| Compound | Case | Method | Remark | Core-level Rh 3d5/2 binding energy (from the Fermi level, calibrated to one measured line) [eV] | Core-level Rh 3d5/2 binding-energy shift (relative to the substrate's own line) [eV] | Initial-state part of the Rh 3d5/2 shift (relative to the substrate's own line) [eV] | Final-state (screening) part of the Rh 3d5/2 shift (relative to the substrate's own line) [eV] |
|---|---|---|---|---|---|---|---|
| pristine rhodium (111) substrate | surface Rh atom (bonded to H and 9 Rh, and to B of the adsorbate; 0.1 Å above the adsorbate-free surface's top heavy atom; one of 2 alike) beside reacted B2H6 (split into B2H5 (on Rh) and H (on Rh)), at a coverage of 1.01/nm² | r²SCAN ΔSCF on r²SCAN+rVV10 geometries | its lab check passed, but had no case like this; other products may be lower | 307.33 | 0.11 | -0.14 | 0.25 |